Simulation summary

Compound; Symmetry; Case; Method; Longest O bond length in the first coordination shell [Å]; Mean transverse normal strain [%]
GeSiO4; Cmmm; +2.4% uniaxial strain along [100]; PBE; 1.969; -0.240